Computed values

Compound	Symmetry	Method	Average DOS within approximately ±0.4 eV of the Fermi level [states/eV per atom]	Spin polarisation of the electronic states near the Fermi level [%]
Ti3Pt2Zn	Pmma	r²SCAN	0.628	8.46